formula	space group	system	functional	remark	(+/0) level relative to the valence band maximum [eV]	(+/0) level's depth below the conduction band minimum [eV]
HfO2	Pca21	La on Hf's site	hybrid DFT (HSE06)	less sure for a partly filled d or f shell; the carriers may be the host's own; a charge may not be stable; the host's gap may be too narrow; not checked against measurements	0.43	5.64